According to r2SCAN+rVV10, a self-trapped hole in Cs2RbInP2 (space group Ibam, #72) (remark: no self-trapped carrier was found) has a trapping energy of 0.00 eV.
According to r2SCAN, a self-trapped hole in ZnAs2 (space group P43212, #96) (remark: no self-trapped carrier was found) has a trapping energy of 0.00 eV.
At the r2SCAN level, a self-trapped electron in stannite Cu2HgGeS4 (space group I-42m, #121) (remark: no self-trapped carrier was found) shows a trapping energy of 0.00 eV.
According to r2SCAN, a self-trapped electron in hexagonal BaTiO3 (space group P63/mmc, #194) (remark: The perfect crystal gains by a distortion that a defect or a carrier set off in another calculation, so it is probably unstable at 0 K, and these numbers are for the undistorted form) has a trapping energy of 0.09 eV, a level below conduction band of 0.51 eV and a distortion energy of 0.42 eV.